| crystal | symmetry | theory | result |
|---|---|---|---|
| SrCa2SnO | P4/mmm | r²SCAN | G-modulus 46.1 GPa; Young modulus 109 GPa; Poisson's ratio 0.18; calculated density 4.18 g/cm^3; inverse volume compressibility 56.0 GPa; A^U 0.18 |
| Nb3V3Rh2 | R32 | r²SCAN | calculated energy band gap 0.00 eV |
| Sc3ZrCu2 | P4/mmm | r²SCAN | inverse volume compressibility 81.5 GPa |
| YCoZn4 | F-43m | r²SCAN | NN Zn–Zn separation 2.52 Å; minimum cobalt–zinc bond distance d_min 2.98 Å; minimum yttrium–zinc bond distance d_min 2.98 Å |
| Rb2Pu(BO3)2 | R-3m | r²SCAN+U | energy separation between the spin-up and spin-down valence band maxima 0.54 eV; conduction band edge splitting ΔEc between spin channels 1.04 eV |
| calcium chlorite (Ca(ClO2)2) | Ccce | r²SCAN+rVV10 | density-of-states mass md* for holes 6.4 m₀; NV (300 K) 4.1e+20 per cm³; energy offset between the first and second valence bands 0.00 eV |
| PtAl4Ge | P4/mmm | r²SCAN | Bader volume averaged over Pt sites 41.8 Å^3; Bader volume averaged over Al sites 8.0 Å^3; Bader volume averaged over Ge sites 33.0 Å^3 |
| RbCd(NO2)3 | R3 | r²SCAN | Vzz at the N nucleus -10.9 ×10²¹ V/m²; quadrupole asymmetry parameter for nitrogen 0.32; magnitude of the N quadrupole coupling constant 5.38 MHz; highest zero-field quadrupole resonance frequency of the N nuclei 4.46 MHz |
| GdBi3V4O16 | C222 | r²SCAN | Bader volume averaged over Gd sites 14.1 Å^3; Bader volume averaged over Bi sites 16.1 Å^3; Bader volume averaged over V sites 7.5 Å^3; Bader volume averaged over O sites 15.5 Å^3 |
| TlBiSiS4 | P2_1/c | r²SCAN+rVV10 | Bader volume averaged over Tl sites 30.3 Å^3; Bader volume averaged over Bi sites 21.7 Å^3; Bader volume averaged over Si sites 5.5 Å^3; Bader volume averaged over S sites 29.6 Å^3 |
| Fe2InSnO6 | P1 | r²SCAN+U | elastic tensor component C44 59.3 GPa; elastic tensor component C55 70.5 GPa; elastic tensor component C66 75.2 GPa; elastic tensor component C14 -8.2 GPa; elastic tensor component C15 2.2 GPa; elastic tensor component C16 1.7 GPa |
| VSiAs | P4/nmm | r²SCAN | NN Si–Si separation 2.40 Å; minimum vanadium–silicon bond distance d_min 2.53 Å; minimum vanadium–arsenic bond distance d_min 2.59 Å |